Calculated properties

At the r2SCAN level, cubic TiRh2In [Fm-3m] shows an atomic volume of 15.5 A^3/atom.

According to HSE06, Na2PbHgCl6 [R3] (-1.5% uniaxial strain along [1-100]) has a computed direct gap Eg,dir of 3.760 eV.

According to PET-MAD-S 1.6 (machine-learned potential), MgYCuGa [F-43m] has a formation energy per atom of -0.37 eV/atom.

At the PBEsol level, SiGe3 [I-42d] shows an atomic volume of 22.0 A^3/atom.